DFT results

orthorhombic Co2Zr2TiHfSi4 (space group C222) by DFT (PBEsol) (remark: doubtful: it relaxed to a cell whose proportions differ from the given one's by over 8%) → energy relative to the composition-weighted average of HfZrCoSi2 and TiZrCoSi2 in their I-4m2 forms 4.080 meV atom⁻¹, Hill-averaged Poisson ratio 0.361, polycrystalline P-wave velocity 5.632 km/s, shear sound speed (polycrystalline) 2.627 km/s, θ_D^el 352.8 K